crystal  space group  system  theory  remark  result
2H-WSe₂ (P63/mmc) substitutionally doped with arsenic to 5.0×10²⁰ cm⁻³ (1.56% of the selenium sites)  -  bulk layered crystal, periodic array of neutral dopants, at the undoped r2SCAN+rVV10 lattice, no spin-orbit coupling  r²SCAN on r²SCAN+rVV10 geometries  the same calculation in HSE06 missed its lab check  calculated change in the band gap on doping (between the host-like band edges) -0.037 eV
Si  Fd-3m  in shear on (001) along [110], other stresses relaxed  RPBE  -  true shear stress (at 21% shear strain) 13.0 GPa; true shear stress (at 24.5% shear strain) 14.1 GPa; true shear stress (at 26.8% shear strain) 14.3 GPa; true shear stress (at 28% shear strain) 14.2 GPa; true shear stress (at 29.8% shear strain) 13.8 GPa; true shear stress (at 31.5% shear strain) 13.0 GPa
an extra Mg atom in organosilicate glass (SiCOH) with two methyl groups to three Si  -  charge 0, mean over cells' lowest sites  DFT (r2SCAN)  not checked against measurements; the glass is a bond-switching model  solution energy (against bulk Mg) 0.93 eV; solution energy (against a free Mg atom) -0.78 eV
low-density a-InGaZnO₄ model with ρ = 4.75 g·cm⁻³  -  O atom (bonded to 2 In, 1 Ga and 1 Zn at 1.89 to 2.40 Å), defect-free, quenched sample 1  r²SCAN with semicore states  such values missed their lab check; a learned potential made the glass  quadrupole coupling C_Q of ¹⁷O -2.91 MHz
CH₃C(CH₂)(CH₃)NH₂(ads) → CH₃C(CH₂)CH₃(ads) + NH₂(ads) on mixed-terminated (N/Ti) TiN(100)  -  -  optB88-vdW//rev-vdW-DF2  not checked against measurements  reaction energy (each species adsorbed separately) 0.06 eV
wurtzite AlN with Yb on 8.33% of the cation sites  -  stress-free, one quasi-random Al44Yb4N48 cell, single domain  r²SCAN+rVV10  not checked against measurements  piezoelectric constant e33 1.72 C/m²; piezoelectric constant e31 -0.66 C/m²; piezoelectric constant e15 -0.32 C/m²; piezoelectric constant e31,f of a clamped film -1.27 C/m²
amorphous SiO₂ surface with an OH density of 4.1 nm⁻²  -  tetrakis(dimethylamido)hafnium adsorbed on a full inhibitor layer of HCOOH (bound by HCOOH + OH* → CHO2* + H2O; 4.1 per nm²), 1.45 nm² cell  ωB97M-V//r²SCAN+rVV10  not checked against measurements; one patch of a glass that a learned potential made; the slab has a lower form  molecular adsorption energy (negative if bound) -1.00 eV
Ru(0001) surface with a 1/4 ML p(2×2) oxygen adlayer in hcp hollow sites  -  reacted MoOCl4 (split into Cl3MoO (on O and Ru) and Cl (on Ru)), coverage 0.99 per nm²  r²SCAN on r²SCAN+rVV10 geometries  other products may be lower  work function with the adsorbate 5.87 eV
a free-standing (001) film of 6 cation layers cut from polar orthorhombic (Pca21) HfO2  -  polar axis c, with 2 × (OH⁻ added on the positive face and H⁺ added on the negative face) per 26 Å² cell, faces named by its polarization as cut  r²SCAN on r²SCAN+rVV10 geometries  not checked against measurements; the film left that phase as it relaxed, and what it became depends on the search; sensitive to the arrangement of H  vacuum level at the polarization's positive face minus that at its negative face 0.00 eV
phi-AgIn₂  -  (101) top surface, current in that plane and perpendicular to [11-1], single crystal with fully diffuse surfaces  r²SCAN + a Boltzmann size-effect model  not checked against measurements; its bulk resistivity comes from a calculation that missed its lab check  thin-film resistivity at 295 K (5 nm thick) 21.3 μΩ cm; thin-film resistivity at 295 K (10 nm thick) 17.1 μΩ cm; thin-film resistivity at 295 K (20 nm thick) 14.9 μΩ cm
Ru monomer on Mo(110) with a quarter of the first-layer atoms replaced by Cu  -  -  transition-state theory on r²SCAN+rVV10  not checked against measurements; the added element's arrangement is assumed  rate per path of hopping in the easiest direction (25 °C) 5.6e-05 s⁻¹; rate per path of hopping in the easiest direction (100 °C) 0.12 s⁻¹; rate per path of hopping in the easiest direction (250 °C) 690 s⁻¹; rate per path of hopping in the easiest direction (400 °C) 86000 s⁻¹
gaseous AlH2Cl  -  name: chlorodihydridoaluminium  B2GP-PLYP-D3(BJ)//ωB97X-D3(BJ)  -  vertical ionization energy 11.17 eV; adiabatic ionization energy 10.63 eV
gaseous IrCl3(OH)  -  name: trichloro(hydroxo)iridium  PBE0-D3(BJ)//ωB97X-D3(BJ)  not checked against measurements  vertical ionization energy 10.31 eV; adiabatic ionization energy 9.37 eV; vertical electron affinity 3.92 eV; adiabatic electron affinity 4.08 eV; anion vertical detachment energy 4.25 eV
hydroxylated (0001) surface of α-Al₂O₃ with a bridging OH density of 15.3 nm⁻²  -  Cl atom (in Cl3Hf; bonded to Hf; accepting an H bond from O; Cl-Hf 2.40 Å; one of 2 alike) of the adsorbed product of the step O-H* + HfCl4 → O-HfCl3* + HCl, coverage 0.73 per nm²  r²SCAN+rVV10  the product may have lower forms  hydrogen-bond length from H to its acceptor (accepted from O) 2.35 Å; height above the adsorbate-free surface's top heavy atom 2.8 Å
sinoite (Si₂ON₂)  -  As substitutional on O (As_O)  hybrid DFT (HSE06)  the host's gap may be too narrow; not checked against measurements  transition level above valence band (+1/0) 1.40 eV; transition level below conduction band (+1/0) 5.19 eV; transition level above valence band (0/-1) 3.18 eV; transition level below conduction band (0/-1) 3.42 eV
the reaction SiICH2CHCH2* → SiCH2CHCH2* + I* on Ni/Si-terminated NiSi(111)  -  -  optB88-vdW//rev-vdW-DF2  the same calculation in rev-vdW-DF2 missed its lab check; the surface itself rearranges; the saddle has no imaginary mode on a rigid slab  activation barrier from the adsorbed reactant 0.04 eV
ordered Hf₀.₅Zr₀.₅O₂  Pc  Al–C defect pair (Al_Zr–C_O), an ordered alloy, in its lowest form at each charge  DFT (r2SCAN)  not checked against measurements  relaxation volume (charge +3, Fermi level at the valence band top) 3.6 Å³; relaxation volume (charge +3, Fermi level at the conduction band bottom) 9.9 Å³; slope of the formation energy with tensile biaxial strain in the (001) plane (charge +3, Fermi level at the valence band top) -113 meV/%; slope of the formation energy with tensile strain under uniaxial stress along [100] (charge +3, Fermi level at the valence band top) -71 meV/%
isolated Al atom on defective free-standing ML 1T-ZrS₂ (one V_S, upper S sublayer)  -  -  RPBE on r²SCAN+rVV10 geometries  the same calculation in r2SCAN+rVV10 missed its lab check  binding energy (at its deepest site, against the free atom, positive if bound) 2.23 eV; energy relative to the free atom (at the transition state for passing through) -0.41 eV; energy relative to an adatom on the pristine sheet (at its deepest site) -0.14 eV; energy relative to an adatom on the pristine sheet (at the transition state for passing through) 1.68 eV
SnF₄(001)  -  reaction Sn* + 4 F* + 3 CH4(g) → Sn vacancy + SnF(CH3)3(g) + 3 HF(g) at a top Sn atom (originally bonded to 6 F), 1.65 nm² cell  ωB97M-V//r²SCAN+rVV10  r2SCAN+rVV10 missed its lab check on which materials etch  overall reaction energy per atom removed 6.14 eV
bcc W(110) / D513 Ni2Al3(11-20) junction  -  listed from the bottom up, matched at 9:2 surface cells, strained by up to 1.6%, each crystal's close-packed rows turned from the last one's by 12°  LAK + Landauer transport  the same calculation in r2SCAN missed its lab check on sharp joins of pure metals; an idealized interface  specific resistance 3.48 fΩ m²; mean electron reflection probability (incident from the lower W) 72.3 %; mean electron reflection probability (incident from the upper Ni2Al3) 64.7 %; Landauer conductance per area 0.1966 ×10¹⁵ S/m²
antipolar orthorhombic (Pbca) Hf0.5Zr0.5O2 with Dy on 12.5% of the cation sites and compensating vacancies on 3.12% of the O sites  -  stress-free, one quasi-random Hf14Zr14Dy4O62 cell  DFT (r2SCAN)  not checked against measurements  energy relative to the polar Pca21 phase -0.2 meV per formula unit
monoclinic (P21/c) Hf0.5Zr0.5O2 with Mg on 6.25% of the cation sites and compensating vacancies on 3.12% of the O sites  -  stress-free, one quasi-random Hf15Zr15Mg2O62 cell  r²SCAN+rVV10  -  mean Bader charge of Mg 1.77 e; mean Bader charge of Hf 2.71 e; mean Bader charge of Zr 2.68 e; mean Bader charge of O -1.36 e
La-doped HfO₂/SiO₂/Si(001)  -  O atom (bonded to 2 Si at 1.65 to 1.66 Å with an angle of 140°; 1.7 Å from the defect's centre; at the Si/SiO2 interface at the channel's lower face) at a Si dangling bond (backed by two Si and one O) (charge 0; spin moment 1 μB; 0.4 Å into the Si from the Si/SiO2 interface at the channel's lower face) in a stack  hybrid DFT (HSE06)  one small model of the interface  intrinsic-atomic-orbital (IAO) charge of O (ground state) -0.88 e
dissociation of adsorbed BCl₂ into adsorbed BCl and Cl on Cu(111)  -  -  harmonic transition-state theory on rev-vdW-DF2  this method missed its lab check on barriers  log10 of the forward rate constant in s⁻¹ (200 °C) 10.2; log10 of the forward rate constant in s⁻¹ (300 °C) 10.6; log10 of the forward rate constant in s⁻¹ (400 °C) 10.9; log10 of the backward rate constant in s⁻¹ (300 °C, per site at unit coverages) 7.4